Computed values

Task: estimate the r²SCAN result for monoclinic CuRhTi [C2/c].
Answer: formation energy -0.5 eV atom⁻¹

Q: What does r²SCAN give for tetragonal In2Hg2Sr [I4/mmm] (on the lattice of SrHg2Al2)?
A: The density of states within about 0.2 eV of the Fermi energy is 0.314 states/eV per atom.

Q: What does WC give for hexagonal RhPt3 [P-6m2] (on the lattice of Pt3Au)?
A: The net magnetic moment μ is 0.0 Bohr magnetons per atom.

Task: estimate the HSE06 result for monoclinic PbMg2SeS2 [C2/m].
Answer: crystal density 5.166 g cm⁻³, average nearest-neighbour interatomic distance 2.695 Å, cell parameter a 20.68 Å, lattice parameter b 3.887 Å, unit-cell parameter c 6.752 Å and lattice angle β of the conventional cell 109.1 degrees

Q: What does evGW0@r²SCAN give for monoclinic ZnMg3Se3Te [Pm]?
A: The calculated direct band gap is 3.597 eV.

Q: What does PBEsol give for Ba3PCl3 [Pm-3m] (remark: doubtful)?
A: The mean electronic dielectric constant ε_∞ is 5.303, the lattice thermal conductivity at 300 K, averaged over x, y and z is 2.394 W/mK, the average κ_L at 300 K (isotopically pure) is 2.401 W/mK and the static refractive index n(0) averaged over directions is 2.303.

Q: What does HSE06 give for trigonal ScAcTeO6 [P312] (+2% uniaxial strain along [0001])?
A: The wavenumber of the lowest-lying optical phonon at the Brillouin zone centre (negative if imaginary) is 103.8 cm^-1.

Q: What does WC give for cubic Ni2ZrSc [Fm-3m] (on the lattice of ScZrRu2)?
A: The density of states within about 0.2 eV of the Fermi energy is 0.912 states/eV per atom, the ⟨v_F⟩ is 3.772 10⁵ m/s and the largest single-site spin moment (m_max) is 0.000 μB.